Simulation summary

## orthorhombic Ba4MgZnBi4 (space group I222)
DFT-HSE06 results
V/N: 38.7 Å³ per atom

## monoclinic ordered Si0.5Ge0.5 (space group Cm)
PET-OMat-S (machine-learned potential) results
V/N: 21.9 Å³ per atom

## hexagonal Si3C (space group P-6m2)
DFT-r2SCAN results
V/N: 15.2 Å³ per atom

## monoclinic CoPd2 (space group C2/m)
MEAM (force field) results
V/N: 13.6 Å³ per atom

## orthorhombic Na2PdCrF7 (space group Imma)
PET-OMat-S (machine-learned potential) results
V/N: 14.0 Å³ per atom

## tetragonal Lu2Ni2In (space group P4/mbm)
SevenNet-0 (machine-learned potential) results
V/N: 19.0 Å³ per atom

## tetragonal HfTe4 (space group P4/mcc)
r2SCAN+rVV10 results
V/N: 31.3 Å³ per atom

## monoclinic Rb2ZnAsH (space group P21/m)
DFT-HSE06 results
V/N: 29.1 Å³ per atom